Calculated properties

Calculations on a lone Hf ad-atom directly on TaC(100), with no layer in between with r2SCAN+rVV10 yield a nearest-neighbour distance to C at the preferred adsorption site of 2.04 angstrom, a vertical distance above the outermost atom of the clean surface, at the minimum-energy site of 1.98 angstrom, an atoms-in-molecules (AIM) charge at the lowest-energy site of 0.67 e and an absolute Hirshfeld spin moment of the adatom at its most stable site of 0.74 Bohr magnetons.